Simulation summary

DFT (r2SCAN) gives the Mg1 O2 Sr1(11-22) surface (No. 152) a surface energy per unit area of 1.26 J/m^2.

r2SCAN+rVV10 gives B6 Sc2 Ta1 (No. 191) a net magnetization of 0.00 μ_B/atom.